First-principles data

compound; space group; case; functional; remark; result
amorphous Ga-Zn oxide (Ga:Zn = 1:5); -; "O atom (bonded to 1 Ga and 3 Zn; 3.76 Å from the defect) at interstitial H (charge -1; as a hydroxyl; nearest metals Zn at 2.5 Å, Zn at 2.5 Å, Zn at 2.6 Å, Zn at 2.6 Å and Zn at 3.1 Å)"; HSE06 on r2SCAN geometries; "such values missed their lab check; a learned potential made the glass; metals trap two of the electrons, and in HSE06 such forms are almost never as stable as charge +1; includes a lasting rearrangement of the glass"; nuclear quadrupole coupling constant C_Q of ¹⁷O 1.79 MHz
HfF₄(100) surface with one added formula unit of HfF₄; -; reaction Hf* + F* + C2H6(g) → Hf(C2H5)* + HF(g) at the added Hf atom (originally bonded to 6 F), simulation cell with a 1.52 nm² cross-section parallel to the surface; rev-vdW-DF2//r2SCAN+rVV10; not checked against measurements; ΔE_uptake of the ligand 2.34 eV
Mo3 supported on Si(100)-2×1 saturated with NH₂ and H (one of each per dimer, all NH₂ on the same side of the row); -; most stable isomer identified, with any surface reaction; r2SCAN+rVV10; "this method missed its lab check; an atom lies within the surface; it reacts with the surface, and a lower structure may well be missing"; "ΔE per atom relative to bulk metal 2.02 eV; average energy per atom needed to remove all atoms of the cluster from the surface to vacuum as free atoms 3.96 eV"
bare AlN(10-10); -; "C atom (bonded to H, N and C; one of 2 alike) of intact adsorbed pyridine, coverage 1.08 per nm²"; r2SCAN+rVV10; -; "bond length d(C-H) 1.09 angstrom; bond length d(C-N) 1.35 angstrom; C-C bond distance 1.38 angstrom; z − z(top heavy atom of the adsorbate-free surface) 2.6 angstrom"
bare monoclinic HfO2(-111); -; "surface O atom (bonded to H and 2 Hf; 0.1 Å above the adsorbate-free surface's top heavy atom) beside reacted HCOOH (split into CHO2 (on Hf) and H (on O)), coverage 0.76 per nm²"; HSE06 ΔSCF on r2SCAN+rVV10 geometries; "its lab check passed, but had no case like this; other products may be lower"; "BE(O 1s) relative to E_vac of the surface prior to adsorption (single-line experimental calibration) 537.09 eV; ΔEB(O 1s) relative to the substrate line 1.61 eV"
gaseous MoO2(NHSi(NH2)3)Br; -; -; ωB97X-D3(BJ); -; permanent electric dipole moment (μ) 6.57 D
TiAl₃ (titanium trialuminide); No. 139; vacancy-assisted gold migration, Al-site substitutional–vacancy pair, vacancy also on the Al site; PBEsol on r2SCAN geometries; "not checked against measurements; activation energies built on it missed their lab check"; "in-plane migration barrier, (001) plane 1.38 eV; Em (3D), upper bound 2.00 eV; energy of the highest solute–vacancy exchange transition state above the lowest-energy solute–vacancy pair 1.38 eV"
gaseous Ta(OEt)⁺; -; quartet, cation of: ethoxotantalum; ωB97X-D3(BJ); a ground state's spin is unsure; E_ZPE 1.923 eV
Sr–Sr pair (neutral atoms, isolated); -; lowest state found, referenced to the free atoms; scalar-relativistic ωB97M-V; not checked against measurements; "interaction energy ΔE_int at 0.7 Å 725.8 eV; interaction energy ΔE_int at 0.8 Å 463.0 eV; interaction energy ΔE_int at 0.9 Å 307.7 eV; interaction energy ΔE_int at 1 Å 209.0 eV; interaction energy ΔE_int at 1.1 Å 145.0 eV; interaction energy ΔE_int at 1.2 Å 101.6 eV"
thermal ALD of CoAl on Al/Co-terminated CoAl(110) using Co₂(CO)₈, AlCl₃ and H₂ in sequence; -; doses: 10 Pa for 2 s then 100 Pa for 10 s then 100 Pa for 10 s, with 5 s purges; a mean-field microkinetic model on r2SCAN+rVV10//rev-vdW-DF2 (worse than guessing on published processes); "this model missed its lab check; growth from the precursor alone may be false; the model has no sink for the precursor's carbon, so any that stays limits growth; the slab's lower magnetic state isn't used; unlimited, CVD-like growth from an endless supply of gas, off the film's composition, with solid Al2O3 favoured"; "net Al loading per cycle at T = 400 °C 0.084 atoms/nm²; net Co loading per cycle at T = 400 °C 160000 atoms/nm²"
NO/IrSi(011), Si-terminated (axes b < a < c); -; 1.57 nm² of surface per periodic cell; optB88-vdW//rev-vdW-DF2; "not checked against measurements; the surface itself rearranges"; "average adsorption energy per adsorbate at a coverage of 6.4 nm⁻² (negative if bound) -1.68 eV; average adsorption energy per adsorbate at a coverage of 7.6 nm⁻² (negative if bound) -1.62 eV"
WSi₂ (tungsten silicide); No. 139; suspended (110)-oriented film, 2.27 nm in thickness,, 10 monolayers; r2SCAN; -; N(EF) 0.273 states/(eV atom)